{"formula": "SnO2 (tetragonal, P42/mnm) with 3.12% W occupancy of the Sn site (8.6×10²⁰ cm⁻³)", "case": "periodic dopants in charge state q = 0, undoped lattice parameters from r2SCAN, w/o SOC", "xc": "TASK on r²SCAN geometries", "remark": "not checked against measurements; dopant states pin the Fermi level, so the carrier count is an estimate", "theoretical mean energy of the majority-spin W d level in the gap (above the valence band edge) [eV]": 1.94, "theoretical bottom of the majority-spin W d level in the gap (above the valence band edge) [eV]": 1.93, "theoretical top of the majority-spin W d level in the gap (above the valence band edge) [eV]": 1.94, "filling of the majority-spin W d level in the gap [%]": 100, "share on W of the majority-spin W d level in the gap [%]": 71}